At the PBEsol level, WV2TiN4 [P3m1, trigonal] (remark: without LO-TO splitting) shows a highest optical phonon frequency at Γ of 664 cm^-1.

At the MACE-MPA-0 (machine-learned potential) level, Al5P2As2Sb [R3m, rhombohedral] (remark: without LO-TO splitting) shows a highest optical phonon frequency at Γ of 436 cm^-1.